formula & symmetry & theory & result & expt. \\
\hline
Gd2SnS5 (gadolinium tin sulfide) & Pbam & r²SCAN+rVV10 & maximum local moment m_max 6.98 μB; magnetisation μ_0M 0.00 T; energy of the lowest non-ferromagnetic order relative to the ferromagnetic state -5 meV per magnetic atom & - \\
Ag2SnTe3 (silver tin telluride) & Cc & r²SCAN+rVV10 & net magnetic moment μ 0.00 μ_B/atom & - \\
YOBr (yttrium oxybromide) & P4/nmm & HSE06, on the structure from r²SCAN+D4 & HSE06 electronic dielectric constant 3.78 & - \\
intermetallic Li2Hf3Os2In2 & I4/mmm & r²SCAN & net magnetic moment μ 0.00 μ_B/atom & - \\
Pt4SeS3 & P-4m2 & HSE & calculated E_gap 1.58 eV & - \\
Li4SiS4 (lithium orthothiosilicate) & P42/nmc & r²SCAN & volumetric mass density 1.76 g/cm3; ΔE vs. competing phases -36 meV/atom; atomisation energy per atom 3.88 eV per atom & Li4SiS4 (orthorhombic, Pnma): density 1.864 g/cm³ (calculated from X-ray cell) \\
Ca3Ru6Ga2Ge4 (calcium ruthenium gallium germanide) & I4/mmm & r²SCAN & net magnetic moment μ 0.00 μ_B/atom & - \\
Cs2AuP (cesium gold phosphide) & Cmcm & r²SCAN+rVV10 & formation energy -0.59 eV per atom & - \\
intermetallic GdBi2 & P4/nmm & r²SCAN & maximum local moment m_max 7.15 μB; magnetisation μ_0M 0.00 T; Fermi-level spin polarization magnitude 0.0 %; energy of the lowest non-ferromagnetic order relative to the ferromagnetic state -31.1 meV per magnetic atom & - \\
Sc3Nb2Si4 (scandium niobium silicide) & P21/c & r²SCAN & formation energy -0.82 eV per atom & - \\
AgO (silver monoxide) & P21/c & r²SCAN & calculated smallest direct gap 0.44 eV & - \\
half-Heusler VFeSb & - & r²SCAN & bulk modulus K 67 GPa & - \\
spinel ZnSc2S4 & - & r²SCAN & volumetric mass density 3.26 g/cm3; ΔE vs. competing phases 3 meV/atom; atomisation energy per atom 4.90 eV per atom & - \\
BaFeF4 (barium iron fluoride) & Cmc21 & r²SCAN+U & volumetric mass density 4.89 g/cm3; ΔE vs. competing phases -4 meV/atom & density 4.74 g/cm³ \\
Li2SrP4O12 & C2 & HSE & calculated smallest direct gap 7.20 eV; volumetric mass density 2.55 g/cm3 & - \\
intermetallic TiMn5Ga3Sn & R3m & r²SCAN+rVV10 & volumetric mass density 7.17 g/cm3; atomisation energy per atom 3.68 eV per atom; electronic DOS g(E_F) 0.39 per eV per atom & - \\